Q: What does r²SCAN+rVV10 give for Bi<sub>2</sub>Au<sub>2</sub>Ba (space group No. 11)?
A: The second-order elastic constant C<sub>44</sub> is 25.3 GPa, the second-order elastic constant C<sub>55</sub> is 22.2 GPa, the second-order elastic constant C<sub>66</sub> is 24.7 GPa, the second-order elastic constant C<sub>15</sub> is 2.8 GPa, the second-order elastic constant C<sub>25</sub> is -3.1 GPa and the second-order elastic constant C<sub>35</sub> is 4.3 GPa.

Task: estimate the r²SCAN result for Nb<sub>3</sub>Ti<sub>3</sub>GeSi<sub>2</sub> (space group No. 189).
Answer: second-order elastic constant C<sub>11</sub> 293 GPa, second-order elastic constant C<sub>12</sub> 107 GPa, second-order elastic constant C<sub>13</sub> 130 GPa, second-order elastic constant C<sub>33</sub> 250 GPa and second-order elastic constant C<sub>44</sub> 105 GPa